crystal	symmetry	method	result
V2W2S5Te3	Cm	r²SCAN+D3(BJ)	V–neighbour distance averaged over the 4 closest atoms 2.355 Å
VMn2PO7	Cm	PBE	V–neighbour distance averaged over the 4 closest atoms 1.766 Å; P–neighbour distance averaged over the 4 closest atoms 1.558 Å
W2VTiO10	Pmm2	PBE	V–neighbour distance averaged over the 4 closest atoms 1.833 Å